Computed values

[PBEsol] trigonal Al3PAs2 in P3m1: single-crystal elastic constant C13 = 40.65 GPa, single-crystal elastic constant C33 = 149.3 GPa, single-crystal elastic constant C44 = 36.52 GPa
[PBEsol+D3] trigonal Mg4S3Te in P3m1: single-crystal elastic constant C13 = 39.87 GPa, single-crystal elastic constant C33 = 74.62 GPa, single-crystal elastic constant C44 = 11.63 GPa, Voigt-Reuss-Hill Poisson ratio ν_VRH = 0.376, longitudinal sound speed in the polycrystalline material = 5.184 km s⁻¹, polycrystalline transverse sound velocity = 2.311 km s⁻¹
[LDA] hexagonal WRh intermetallic in P-6m2: single-crystal elastic constant C13 = 214.1 GPa, single-crystal elastic constant C33 = 605.3 GPa, single-crystal elastic constant C44 = 149.3 GPa, Voigt-Reuss-Hill Poisson ratio ν_VRH = 0.337, longitudinal sound speed in the polycrystalline material = 5.454 km s⁻¹, polycrystalline transverse sound velocity = 2.706 km s⁻¹
[PBE] trigonal Zn2SeTe in P3m1: single-crystal elastic constant C13 = 27.35 GPa, single-crystal elastic constant C33 = 99.05 GPa, single-crystal elastic constant C44 = 19.73 GPa, Voigt-Reuss-Hill Poisson ratio ν_VRH = 0.294, longitudinal sound speed in the polycrystalline material = 3.909 km s⁻¹, polycrystalline transverse sound velocity = 2.110 km s⁻¹
[PBE] rhombohedral silver tantalum niobium oxide (Ag2TaNbO6) in R3: single-crystal elastic constant C13 = 100.6 GPa, single-crystal elastic constant C33 = 209.5 GPa, single-crystal elastic constant C44 = 26.47 GPa, Voigt-Reuss-Hill Poisson ratio ν_VRH = 0.381, longitudinal sound speed in the polycrystalline material = 4.882 km s⁻¹, polycrystalline transverse sound velocity = 2.139 km s⁻¹
[vdW-DF2] PtTe2 in P-3m1 (remark: doubtful: it relaxed to a cell whose proportions differ from the given one's by over 8%): single-crystal elastic constant C13 = 20.27 GPa, single-crystal elastic constant C33 = 25.42 GPa, single-crystal elastic constant C44 = 8.09 GPa, Voigt-Reuss-Hill Poisson ratio ν_VRH = 0.306, longitudinal sound speed in the polycrystalline material = 2.566 km s⁻¹, polycrystalline transverse sound velocity = 1.357 km s⁻¹
[PBEsol] tetragonal RhCuAl2 intermetallic in P4/mmm: single-crystal elastic constant C13 = 142.6 GPa, single-crystal elastic constant C33 = 203.9 GPa, single-crystal elastic constant C44 = 110.9 GPa, Voigt-Reuss-Hill Poisson ratio ν_VRH = 0.309, longitudinal sound speed in the polycrystalline material = 6.123 km s⁻¹, polycrystalline transverse sound velocity = 3.220 km s⁻¹
[PBEsol] trigonal HgMg3S2Se2 in P3m1: single-crystal elastic constant C13 = 37.31 GPa, single-crystal elastic constant C33 = 84.24 GPa, single-crystal elastic constant C44 = 13.28 GPa, Voigt-Reuss-Hill Poisson ratio ν_VRH = 0.366, longitudinal sound speed in the polycrystalline material = 4.245 km s⁻¹, polycrystalline transverse sound velocity = 1.952 km s⁻¹
[PBE] rhombohedral GaAl4PAs4 in R3m: single-crystal elastic constant C13 = 33.34 GPa, single-crystal elastic constant C33 = 139.7 GPa, single-crystal elastic constant C44 = 36.67 GPa, Voigt-Reuss-Hill Poisson ratio ν_VRH = 0.249, empirically estimated Vickers hardness = 6.268 GPa, longitudinal sound speed in the polycrystalline material = 5.816 km s⁻¹
[LDA] trigonal magnesium cadmium mercury selenide (MgCdHgSe3) in P3m1: single-crystal elastic constant C13 = 41.84 GPa, single-crystal elastic constant C33 = 76.62 GPa, single-crystal elastic constant C44 = 11.06 GPa, Voigt-Reuss-Hill Poisson ratio ν_VRH = 0.392, longitudinal sound speed in the polycrystalline material = 3.549 km s⁻¹, polycrystalline transverse sound velocity = 1.499 km s⁻¹
[PBEsol] tetragonal LaSc2S4Br in P4/mmm: single-crystal elastic constant C13 = 36.50 GPa, single-crystal elastic constant C33 = 74.99 GPa, single-crystal elastic constant C44 = 6.70 GPa, Voigt-Reuss-Hill Poisson ratio ν_VRH = 0.377, longitudinal sound speed in the polycrystalline material = 4.946 km s⁻¹, polycrystalline transverse sound velocity = 2.199 km s⁻¹
[PBE] GeSi4C5 in I-4m2: single-crystal elastic constant C13 = 123.0 GPa, single-crystal elastic constant C33 = 364.8 GPa, single-crystal elastic constant C44 = 226.0 GPa